At the GFN1-xTB (tight binding) level, tetragonal Sn2Si3Ge5 (I-4m2) shows a bulk modulus B_0 of 72 GPa.
At the PET-OMat-S (machine-learned potential) level, trigonal NbZr3Hf2N6 (P3m1) shows a bulk modulus B_0 of 247 GPa.
At the MACE-MPA-0 (machine-learned potential) level, rhombohedral Zn2Ca3O5 (R-3m) shows a bulk modulus B_0 of 128 GPa.
At the PBEsol level, rock-salt YN shows a bulk modulus B_0 of 172 GPa.